Simulation summary

## CaFeCoSi2 (I-4m2, #119)
DFT (r2SCAN) results
density: 4.63 g/cm³
energy above competing phases: 54 meV/atom
cohesive energy: 4.58 eV/atom
states at Fermi level: 0.49 per eV per atom

## Li7Ti16N24 (Cmmm)
DFT (r2SCAN) results
density: 4.29 g/cm³
energy above competing phases: 49 meV/atom
cohesive energy: 5.85 eV/atom
states at Fermi level: 0.13 per eV per atom

## Ba5Nb2O9(O2) (Cmcm, #63)
DFT (r2SCAN) results
density: 5.99 g/cm³
cohesive energy: 5.98 eV/atom

## LiYGeS3 (P21/m)
r²SCAN+rVV10 results
density: 3.17 g/cm³
cohesive energy: 4.65 eV/atom

## Na4Li3Ba8AgTe8F8 (P-42m, #111)
r²SCAN+rVV10 results
density: 5.03 g/cm³
energy above competing phases: 35 meV/atom
cohesive energy: 4.31 eV/atom

## Hf2TiW3 (P6_3/mmc, #194)
DFT (r2SCAN) results
density: 14.61 g/cm³
energy above competing phases: 48 meV/atom
cohesive energy: 6.97 eV/atom
states at Fermi level: 0.91 per eV per atom

## BaCaSi (P4/nmm, #129)
DFT (r2SCAN) results
density: 3.37 g/cm³
energy above competing phases: -40 meV/atom
cohesive energy: 3.47 eV/atom

## Be3Ta2N4 (P6_3/mmc, #194)
DFT (r2SCAN) results
density: 9.62 g/cm³
energy above competing phases: 116 meV/atom
cohesive energy: 6.33 eV/atom

## Sc2GeO5 (P-1, #2)
DFT (r2SCAN) results
density: 4.12 g/cm³
energy above competing phases: 16 meV/atom
cohesive energy: 6.37 eV/atom

## titanium orthosilicate (TiSiO4) (Pnma, #62)
DFT (r2SCAN) results
density: 1.71 g/cm³
cohesive energy: 6.53 eV/atom

## NaNb2O5 (Cmcm, #63)
DFT (r2SCAN) results
density: 4.51 g/cm³
energy above competing phases: 77 meV/atom
cohesive energy: 6.21 eV/atom
states at Fermi level: 0.18 per eV per atom

## CuAlBO4 (Pnma, #62)
r²SCAN+U results
density: 4.50 g/cm³
energy above competing phases: 52 meV/atom

## Ti2BeAl (P4/mmm, #123)
DFT (r2SCAN) results
density: 3.74 g/cm³
energy above competing phases: 65 meV/atom
states at Fermi level: 0.42 per eV per atom

## Cs3SbO4 (Pmmn, #59)
r²SCAN+rVV10 results
density: 4.94 g/cm³
energy above competing phases: 6 meV/atom
cohesive energy: 3.83 eV/atom

## TaMo5HTe6Se2 (P3_1, #144)
DFT (r2SCAN) results
density: 7.24 g/cm³
energy above competing phases: 60 meV/atom
cohesive energy: 4.19 eV/atom
states at Fermi level: 0.55 per eV per atom

## Li6BiTaO8 (P2, #3)
hybrid DFT (HSE06) results
density: 5.94 g/cm³
energy above competing phases: 16 meV/atom

## Sc3HfC2 (P-3m1, #164)
DFT (r2SCAN) results
density: 5.43 g/cm³
energy above competing phases: 26 meV/atom
cohesive energy: 6.24 eV/atom
states at Fermi level: 0.35 per eV per atom

## NiOs15As32 (C2/m, #12)
DFT (r2SCAN) results
density: 10.79 g/cm³
energy above competing phases: 5 meV/atom
cohesive energy: 4.82 eV/atom

## Tm6Ni13Zn3 (R-3m)
DFT (r2SCAN) results
density: 9.50 g/cm³
energy above competing phases: 165 meV/atom
states at Fermi level: 0.43 per eV per atom

## CuTcO4 (P3_121, #152)
r²SCAN+U results
density: 3.77 g/cm³
energy above competing phases: 20 meV/atom

## Ti4F15 (P2_1, #4)
r²SCAN+U+rVV10 results
density: 2.50 g/cm³
energy above competing phases: 28 meV/atom

## Hf3N4 (Pnma)
DFT (r2SCAN) results
density: 11.83 g/cm³
cohesive energy: 7.31 eV/atom
measured: Hf3N4 (cubic (c-Hf3N4), I-43d): density 13.06 g/cm³

## MnNi12Ga2Sb (I4/mmm, #139)
DFT (r2SCAN) results
density: 9.22 g/cm³
energy above competing phases: 17 meV/atom
cohesive energy: 4.41 eV/atom
states at Fermi level: 0.64 per eV per atom

## MoRh2Pt6 (P-31m, #162)
DFT (r2SCAN) results
density: 18.22 g/cm³
energy above competing phases: 57 meV/atom
cohesive energy: 5.79 eV/atom
states at Fermi level: 1.11 per eV per atom